Calculated properties

Calculations on an O atom (bonded to C; one of 2 alike) of intact adsorbed CoCp(CO)2 on pristine rhodium (111) substrate (θ = 1.01 nm⁻²) with r²SCAN on r²SCAN+rVV10 geometries (remark: at best metastable, as a reacted form is lower) yield a net Bader charge of the oxygen atom in the ground state of -1.16 e, an O Bader charge (core-hole state, incl. hole charge) of -0.75 e and a change in adsorbate Bader electron population from the ground state to the core-hole state (overestimates electron transfer) of 0.87.

Calculations on a carbon interstitial defect in sapphire (aluminum(III) oxide) (charge state +4) with r²SCAN (remark: metastable, as the same atoms form a lower defect) yield an average Bader charge of 4 O atoms 1.4 Å from the defect center of -1.41 e, an average Bader charge of 2 Al atoms 2.2 Å from the defect center of 2.49 e, a net atomic charge from Bader analysis for one Al atom 2.3 Å from the center of the defect of 2.50 e, a net atomic charge from Bader analysis for one Al atom 2.7 Å from the center of the defect of 2.50 e, a net atomic charge from Bader analysis for one O atom 2.8 Å from the center of the defect of -1.66 e and a net atomic charge from Bader analysis for one Al atom 2.9 Å from the center of the defect of 2.51 e.

With r²SCAN on r²SCAN+rVV10 geometries, we obtain for a surface O atom (bonded to 2 Si; 1.9 Å below the surface's top heavy atom; one of 12 alike) of α-cristobalite SiO2(101) slab with single (Q3) silanols at a coverage of 4.9 nm⁻² a net Bader charge of the oxygen atom in the ground state of -1.62 e, an O Bader charge (core-hole state, incl. hole charge) of -0.90 e and a full span of initial-state O 1s XPS shifts within the set of like atoms (highest − lowest) of 0.10 eV.

Calculations on the magnesium-silicon pair (Mg(In)–Si(In)) in cubic diindium trioxide (charge state 0, at the In site coordinated by 6 O at 2.13–2.23 Å) with r²SCAN yield an O QTAIM charge (single atom, 3.6 Å from the defect centre, lower-valued of 2 site types there) of -1.50 e, a net Bader charge of one oxygen atom located 3.6 Å from the center of the defect, for the higher-valued of 2 kinds of site there of -1.27 e, a net atomic charge from Bader analysis for one O atom 3.7 Å from the center of the defect of -1.33 e, a net atomic charge from Bader analysis for one In atom 3.8 Å from the center of the defect of 1.92 e, a net atomic charge from Bader analysis for one O atom 4.0 Å from the center of the defect of -1.34 e and a net atomic charge from Bader analysis for one In atom 4.4 Å from the center of the defect of 1.92 e.

With r²SCAN on r²SCAN+rVV10 geometries, we obtain for an O atom (in C3H9HfO3; bonded to C and Hf) of the adsorbed product of the step O-H* + Hf(OMe)4 → O-Hf(OMe)3* + MeOH on hydroxylated monoclinic HfO2(-111), with 2.3 terminal OH and 2.3 bridging OH per nm² (coverage 0.76 per nm²) (remark: the product may have lower forms) a net Bader charge of the oxygen atom in the ground state of -1.25 e, an O Bader charge (core-hole state, incl. hole charge) of -0.70 e and a change in adsorbate Bader electron population from the ground state to the core-hole state (overestimates electron transfer) of 0.23.

With r²SCAN on r²SCAN+rVV10 geometries, we obtain for an O atom (in CHO2; bonded to H and C) of reacted HCOOH (split into CHO2 (on Al and Ru) and H (on Ru)) on clean RuAl(110) slab (θ = 1.00 nm⁻²) (remark: other products may be lower) a net Bader charge of the oxygen atom in the ground state of -1.21 e, an O Bader charge (core-hole state, incl. hole charge) of -0.85 e and a change in adsorbate Bader electron population from the ground state to the core-hole state (overestimates electron transfer) of 0.69.

With r²SCAN on r²SCAN+rVV10 geometries, we obtain for an O atom (in CO; bonded to C, and to Zn of the surface) of reacted CO (turned into CHO2 (with OH from the slab, on In and Zn)) on amorphous InGaZnO4 with 6.9 OH per nm² (coverage 0.86 per nm²) (remark: one small patch, and a learned potential made the glass; the surface is metastable, as it has a lower form; other products may be lower) a net Bader charge of the oxygen atom in the ground state of -1.23 e, an O Bader charge (core-hole state, incl. hole charge) of -0.72 e and a change in adsorbate Bader electron population from the ground state to the core-hole state (overestimates electron transfer) of 0.46.